LAK on r²SCAN geometries gives bulk SiGe (F-43m) in which V substitutes for 6.25% of the Ge (N_V = 1.5×10²¹ cm⁻³) (ordered alloy phase, periodic dopants in the neutral charge state, undoped r2SCAN lattice vectors, spin-orbit effects omitted) (remark: the same calculation in HSE06 missed its lab check) a computed change in the band gap (undoped host with as many holes in jellium) of 0.030 eV, an optical effective mass (undoped host with as many holes in jellium) of 0.365 m_e and a unscreened plasma energy (undoped host with as many holes in jellium) of 2.35 eV. TASK on r²SCAN geometries predicts that InSb (F-43m) with Mg replacing 1.56% of the In atoms (2.3×10²⁰ cm⁻³) (non-SOC calculation, ordered array of charge-neutral dopants, undoped r2SCAN+rVV10 cell parameters) (remark: the same calculation in HSE06 missed its lab check) has a computed change in the band gap (undoped host with as many holes in jellium) of 0.002 eV, a rise of the absorption edge (undoped host with as many holes in jellium) of 0.272 eV, an optical effective mass (undoped host with as many holes in jellium) of 0.353 m_e and a unscreened plasma energy (undoped host with as many holes in jellium) of 0.938 eV. TASK on r²SCAN geometries predicts that BAs (F-43m) with Sn on 6.25% of the B sites (2.3×10²¹ cm⁻³) (periodic array of neutral dopants, at the undoped r2SCAN lattice, no spin-orbit coupling) (remark: the same calculation in HSE06 missed its lab check) has a computed change in the band gap (undoped host with as many electrons in jellium) of -0.039 eV, an optical effective mass (undoped host with as many electrons in jellium) of 0.386 m_e and a unscreened plasma energy (undoped host with as many electrons in jellium) of 2.85 eV. TASK on r²SCAN geometries gives heavily magnesium-doped GaAlAs2 (P-4m2) with 12.5% aluminum-site substitution (1.4×10²¹ cm⁻³) (ordered alloy phase, periodic dopants in the neutral charge state, undoped r2SCAN lattice vectors, spin-orbit effects omitted) (remark: the same calculation in HSE06 missed its lab check) a computed change in the band gap (undoped host with as many holes in jellium) of 0.029 eV, an optical effective mass (undoped host with as many holes in jellium) of 0.507 m_e and a unscreened plasma energy (undoped host with as many holes in jellium) of 1.93 eV. LAK on r²SCAN geometries gives GaSb (F-43m) with Ge replacing 1.56% of the Ga atoms (2.7×10²⁰ cm⁻³) (non-SOC calculation, ordered array of charge-neutral dopants, undoped r2SCAN+rVV10 cell parameters) (remark: the same calculation in HSE06 missed its lab check) a computed change in the band gap (undoped host with as many electrons in jellium) of -0.003 eV. LAK on r²SCAN geometries predicts that bulk BAs (F-43m) in which C substitutes for 3.12% of the B (N_C = 1.1×10²¹ cm⁻³) (periodically repeated neutral dopants, lattice constants fixed at the undoped r2SCAN values, no SOC) (remark: the same calculation in HSE06 missed its lab check) has a computed change in the band gap (undoped host with as many electrons in jellium) of -0.009 eV, an optical effective mass (undoped host with as many electrons in jellium) of 0.377 m_e and a unscreened plasma energy (undoped host with as many electrons in jellium) of 2.04 eV. HSE06 on r²SCAN geometries predicts that BP (F-43m) with Ge replacing 1.56% of the P atoms (6.7×10²⁰ cm⁻³) (periodically repeated neutral dopants, lattice constants fixed at the undoped r2SCAN values, no SOC) (remark: this method missed its lab check) has a computed change in the band gap (undoped host with as many holes in jellium) of -0.015 eV, an optical effective mass (undoped host with as many holes in jellium) of 0.394 m_e and a unscreened plasma energy (undoped host with as many holes in jellium) of 1.53 eV. TASK on r²SCAN geometries gives ZnTe (F-43m) with I replacing 3.12% of the Te atoms (5.6×10²⁰ cm⁻³) (non-SOC calculation, ordered array of charge-neutral dopants, undoped r2SCAN+rVV10 cell parameters) (remark: the same calculation in HSE06 missed its lab check) a computed change in the band gap (undoped host with as many electrons in jellium) of -0.024 eV.